Q: What does rev-vdW-DF2 give for atomic B adlayer on Cu(111) (slab area 0.9 × 10⁻¹⁴ cm² per cell) (remark: lies above a mixture of thinner and denser layers in rev-vdW-DF2)?
A: The mean reaction energy per adsorbate for forming the adlayer from BH3(g) and H2(g), at 17.7 nm⁻² is -0.73 eV and the mean reaction energy per adsorbate for forming the adlayer from BH3(g) and H2(g), at 22.2 nm⁻² is -0.76 eV.

Task: estimate the rev-vdW-DF2 result for an adlayer of atomic F on Mo(111) (1.2 nm² cell) (remark: the surface itself rearranges; at best metastable in rev-vdW-DF2; may be far too high, as forms that rebuild the surface were set aside).
Answer: ΔE_f per adsorbate at 21.6 nm^-2 vs. F2(g), mean -3.32 eV

Task: estimate the RPBE//rev-vdW-DF2 result for an adlayer of Cp on Si-terminated C49-TiSi2(021) (axes a < c < b) (1.9 nm² cell) (remark: not checked against measurements).
Answer: mean reaction energy per adsorbate for forming the adlayer from CH4(g) and H2(g), at 3.7 nm⁻² 7.01 eV, mean reaction energy per adsorbate for forming the adlayer from CH4(g) and H2(g), at 4.2 nm⁻² 7.16 eV, mean reaction energy per adsorbate for forming the adlayer from CH4(g) and H2(g), at 4.7 nm⁻² 7.42 eV and mean reaction energy per adsorbate for forming the adlayer from CH4(g) and H2(g), at 5.3 nm⁻² 7.69 eV

Task: estimate the rev-vdW-DF2 result for Mo/N-terminated β-Mo2N(001) covered with atomic carbon (slab area 1.08 × 10⁻¹⁴ cm² per cell) (remark: not checked against measurements; the surface itself rearranges; may be far too high, as forms that rebuild the surface were set aside).
Answer: mean reaction energy per adsorbate for forming the adlayer from CH4(g) and H2(g), at 8.3 nm⁻² 1.23 eV, mean reaction energy per adsorbate for forming the adlayer from CH4(g) and H2(g), at 9.3 nm⁻² 1.33 eV and mean reaction energy per adsorbate for forming the adlayer from CH4(g) and H2(g), at 11.1 nm⁻² 1.76 eV

Task: estimate the r2SCAN+rVV10//rev-vdW-DF2 result for the W(110) surface with adsorbed single W atoms (slab area 1.14 × 10⁻¹⁴ cm² per cell) (remark: not checked against measurements; lies above a mixture of thinner and denser layers in rev-vdW-DF2).
Answer: integral formation energy per adsorbate at 3.5 nm⁻², W(s) reference 0.99 eV, integral formation energy per adsorbate at 5.3 nm⁻², W(s) reference 0.89 eV, integral formation energy per adsorbate at 7.0 nm⁻², W(s) reference 0.62 eV, integral formation energy per adsorbate at 8.8 nm⁻², W(s) reference 0.56 eV, integral formation energy per adsorbate at 10.5 nm⁻², W(s) reference 0.37 eV and integral formation energy per adsorbate at 12.3 nm⁻², W(s) reference 0.23 eV

Task: estimate the rev-vdW-DF2 result for adsorbed layer of Co atoms on Si-terminated CoSi2(111) (slab area 1.12 × 10⁻¹⁴ cm² per cell) (remark: not checked against measurements; lies above a mixture of thinner and denser layers in rev-vdW-DF2).
Answer: integral formation energy per adsorbate at 10.8 nm⁻², Co(s) reference 0.24 eV

Task: estimate the RPBE//rev-vdW-DF2 result for adsorbed layer of N atoms on Si-terminated TaSi2(10-12) (slab area 1.53 × 10⁻¹⁴ cm² per cell) (remark: not checked against measurements).
Answer: ΔE_f per adsorbate at 0.7 nm^-2 vs. N2(g), mean -0.88 eV and ΔE_f per adsorbate at 2.0 nm^-2 vs. N2(g), mean -0.81 eV

Task: estimate the r2SCAN+rVV10//rev-vdW-DF2 result for P adatom overlayer on Al/Co-terminated CoAl(110) (slab area 0.91 × 10⁻¹⁴ cm² per cell) (remark: not checked against measurements; the energy of spin polarization is rev-vdW-DF2's; the slab's lower magnetic state isn't used).
Answer: mean reaction energy per adsorbate for forming the adlayer from PH3(g) and H2(g), at 5.5 nm⁻² -1.51 eV, mean reaction energy per adsorbate for forming the adlayer from PH3(g) and H2(g), at 6.6 nm⁻² -1.41 eV and mean reaction energy per adsorbate for forming the adlayer from PH3(g) and H2(g), at 8.8 nm⁻² -1.26 eV

Q: What does optB88-vdW//rev-vdW-DF2 give for an adlayer of atomic C on Al/Ni-terminated NiAl(110) (0.94 nm² cell) (remark: not checked against measurements; the surface itself rearranges; lies above a mixture of thinner and denser layers in rev-vdW-DF2)?
A: The mean reaction energy per adsorbate for forming the adlayer from CH4(g) and H2(g), at 5.3 nm⁻² is 2.65 eV.

Task: estimate the rev-vdW-DF2 result for an adlayer of BH on Ru(0001) (1.02 nm² cell) (remark: lies above a mixture of thinner and denser layers in rev-vdW-DF2).
Answer: mean reaction energy per adsorbate for forming the adlayer from BH3(g) and H2(g), at 3.9 nm⁻² -1.94 eV and mean reaction energy per adsorbate for forming the adlayer from BH3(g) and H2(g), at 9.8 nm⁻² -1.93 eV

Task: estimate the r2SCAN+rVV10//rev-vdW-DF2 result for an adlayer of atomic I on Al-terminated Al3Ti(110) (1.4 nm² cell) (remark: not checked against measurements).
Answer: ΔE_f per adsorbate at 0.7 nm^-2 vs. I2(g), mean -1.70 eV, ΔE_f per adsorbate at 2.1 nm^-2 vs. I2(g), mean -1.72 eV, ΔE_f per adsorbate at 2.9 nm^-2 vs. I2(g), mean -1.73 eV, ΔE_f per adsorbate at 3.6 nm^-2 vs. I2(g), mean -1.73 eV, ΔE_f per adsorbate at 4.3 nm^-2 vs. I2(g), mean -1.74 eV and ΔE_f per adsorbate at 5.0 nm^-2 vs. I2(g), mean -1.68 eV

Q: What does rev-vdW-DF2 give for an adlayer of CH3O on Si-terminated MnP-type RhSi(011) (axes b < a < c) (1.58 nm² cell) (remark: not checked against measurements; the surface itself rearranges; may be far too high, as forms that rebuild the surface were set aside)?
A: The ΔE_f per adsorbate at θ = 10.7 nm⁻² (ref. CH4(g), H2O(g), H2(g)) is 0.57 eV, the ΔE_f per adsorbate at θ = 11.4 nm⁻² (ref. CH4(g), H2O(g), H2(g)) is 0.64 eV and the ΔE_f per adsorbate at θ = 12.0 nm⁻² (ref. CH4(g), H2O(g), H2(g)) is 0.88 eV.